{"compound": "K2O9Si4", "space_group": "P212121", "method": "r2SCAN", "ε_inf": 2.42, "wavenumber of the softest optical phonon [cm^-1]": 50, "highest Γ-point phonon frequency including LO–TO splitting [cm^-1]": 1171, "polar coupling factor 1/ε(∞) − 1/ε(0)": 0.270}
{"compound": "ordered Na0.5Li0.5O", "space_group": "P63/mmc", "method": "r2SCAN", "ε_inf": 2.52, "wavenumber of the softest optical phonon [cm^-1]": 97, "highest Γ-point phonon frequency including LO–TO splitting [cm^-1]": 877, "polar coupling factor 1/ε(∞) − 1/ε(0)": 0.229}
{"compound": "Br4ClLaO4", "space_group": "Pc", "method": "r2SCAN", "ε_inf": 4.65}
{"compound": "Ba4O10Ti3", "space_group": "Fmm2", "method": "r2SCAN", "ε_inf": 4.99, "min ω_opt(Γ) [cm^-1]": 64, "highest Γ-point phonon frequency including LO–TO splitting [cm^-1]": 676, "average polar-mode frequency ⟨ω⟩ [cm^-1]": 198}
{"compound": "Al2S3", "space_group": "R-3c", "method": "r2SCAN", "ε_inf": 6.44, "min ω_opt(Γ) [cm^-1]": 174, "highest Γ-point phonon frequency including LO–TO splitting [cm^-1]": 487, "average polar-mode frequency ⟨ω⟩ [cm^-1]": 285}
{"compound": "montroydite (HgO)", "space_group": "Pnma", "method": "r2SCAN", "ε_inf": 5.56, "min ω_opt(Γ) [cm^-1]": 36, "highest Γ-point phonon frequency including LO–TO splitting [cm^-1]": 651, "lowest IR-active phonon frequency [cm^-1]": 63, "static birefringence Δn(0)": 0.93}
{"compound": "sodalite-type OZn", "method": "r2SCAN", "ε_inf": 3.67, "min ω_opt(Γ) [cm^-1]": 89, "highest Γ-point phonon frequency including LO–TO splitting [cm^-1]": 664, "experiment": "OZn (P63mc): electronic permittivity = 3.7"}
{"compound": "trigonal Mg3Sb2", "method": "r2SCAN", "ε_inf": 11.27, "min ω_opt(Γ) [cm^-1]": 77, "highest Γ-point phonon frequency including LO–TO splitting [cm^-1]": 266}